Computed values

compound  case  theory  remark  C-H bond length of the adsorbed species [angstrom]
CH<sub>4</sub> on Si-terminated tetragonal MoSi<sub>2</sub>(112) with 6.5 CH<sub>3</sub> nm⁻² preadsorbed  1.24 nm² of surface per periodic cell  rev-vdW-DF2  the surface itself rearranges; the layer has a lower arrangement that the search missed; may include a further rebuilding of the surface  1.10